crystal; case; functional; remark; result
bare α-quartz SiO2(0001), closed by siloxane bridges; etch step (*O)4Si + H2O(g) → (*O)3Si(OH) + *OH (H2O breaking the Si-O back bond), 1.44 nm² cell; transition-state theory on HSE06-D3(BJ)//r2SCAN+rVV10 with a CCSD(T) cluster correction; "r2SCAN+rVV10 missed its lab check on barriers; a higher saddle may lie on the way"; "log base 10 of the number of barrier crossings per second per open site from the gas at 25 °C and 1 Torr -41.2; log base 10 of the number of barrier crossings per second per open site from the gas at 250 °C and 1 Torr -22.9; log base 10 of the number of barrier crossings per second per open site from the gas at 600 °C and 1 Torr -13.1; log10 of the elementary-step rate constant in s⁻¹ from the adsorbed state at T = 25 °C -35.4; log10 of the elementary-step rate constant in s⁻¹ from the adsorbed state at T = 250 °C -16.3"
Si(100)-(2×1):H with one H on each dimer atom; etch step (*Si)2(*SiH)SiH + HCl(g) → (*Si)2SiHCl + *SiH2 (HCl breaking the Si-Si dimer bond), 1.18 nm² cell; transition-state theory on RPBE//r2SCAN+rVV10; r2SCAN+rVV10 missed its lab check on barriers; "log10 of the rate in s⁻¹ at which a free site reacts over the barrier with the gas at 1 Torr, 25 °C -23.7; log10 of the rate in s⁻¹ at which a free site reacts over the barrier with the gas at 1 Torr, 250 °C -12.2; log10 of the rate in s⁻¹ at which a free site reacts over the barrier with the gas at 1 Torr, 600 °C -5.9"
H-passivated Si(001)-2×1; reaction SnCl2(g) + H* → SnHCl2* (insertion in a surface bond) at a surface Ge atom next to Ge, 2.36 nm² cell; transition-state theory on RPBE//r2SCAN+rVV10; not checked against measurements; "decadic logarithm of the rate of passage over the barrier (s⁻¹ per empty site) starting from gas at 1 Torr and 400 °C -10.5; decadic logarithm of the rate of passage over the barrier (s⁻¹ per empty site) starting from gas at 1 Torr and 600 °C -7.7; decadic logarithm of the rate of passage over the barrier (s⁻¹ per empty site) starting from gas at 1 Torr and 800 °C -5.9; decadic logarithm of the rate of passage over the barrier (s⁻¹ per empty site) starting from gas at 1 Torr and 1000 °C -4.6"
β-Si3N4(0001) bearing 6.0 NH2 groups and 6.0 NH groups per nm²; "reaction N-SiH2(NHtBu)* + NH3 → N-SiH2(NH2)* + tBuNH2 (co-reactant's ligand exchange; following N-H* + SiH2(NHtBu)2 → N-SiH2(NHtBu)* + tBuNH2; the grafted Si is bonded to one NH of the surface), 1.50 nm² cell"; transition-state theory on ωB97M-V//r2SCAN+rVV10 with a CCSD(T) cluster correction; r2SCAN+rVV10 missed its lab check on barriers; "decadic logarithm of the rate per available site in 1/s, from the gas phase over the barrier, at 1 Torr and 100 °C -14.7; decadic logarithm of the rate per available site in 1/s, from the gas phase over the barrier, at 1 Torr and 200 °C -11.2; decadic logarithm of the rate per available site in 1/s, from the gas phase over the barrier, at 1 Torr and 300 °C -9.0; decadic logarithm of the rate per available site in 1/s, from the gas phase over the barrier, at 1 Torr and 400 °C -7.4; log10 k_ads→TS (k in s⁻¹) at 100 °C -8.9; log10 k_ads→TS (k in s⁻¹) at 200 °C -4.6"
clean (11-20)-oriented GaN surface; "reaction GeH4(g) → GeH3* + H* (dissociative adsorption; GeH3 goes to the Ga atom and H to the N atom) at two bonded surface atoms (bare Ga and bare N), 1.14 nm² cell"; transition-state theory on RPBE//r2SCAN+rVV10; r2SCAN+rVV10 missed its lab check on barriers; "decadic logarithm of the rate of passage over the barrier (s⁻¹ per empty site) starting from gas at 1 Torr and 700 °C -1.7; decadic logarithm of the rate of passage over the barrier (s⁻¹ per empty site) starting from gas at 1 Torr and 900 °C -0.8; decadic logarithm of the rate of passage over the barrier (s⁻¹ per empty site) starting from gas at 1 Torr and 1100 °C -0.1"
bare Pt(111); etch step SF6(g) → 3 F (each on 1 Pt) + SF3 (near the surface, with no covalent bond to it), where the SF3 is held as a cation (SF6 breaking its S-F bond), 1.07 nm² cell; transition-state theory on rev-vdW-DF2//r2SCAN+rVV10; "not checked against measurements; a structure isn't fully relaxed; its electronic state is in doubt"; "log10 of the rate in s⁻¹ at which a free site reacts over the barrier with the gas at 1 Torr, 25 °C -6.4; log10 of the rate in s⁻¹ at which a free site reacts over the barrier with the gas at 1 Torr, 250 °C -1.6; log10 of the rate in s⁻¹ at which a free site reacts over the barrier with the gas at 1 Torr, 600 °C 1.3; log10 k_ads→TS (s⁻¹) at 25 °C, adsorbed state as reactant 1.2; log10 k_ads→TS (s⁻¹) at 250 °C, adsorbed state as reactant 7.0"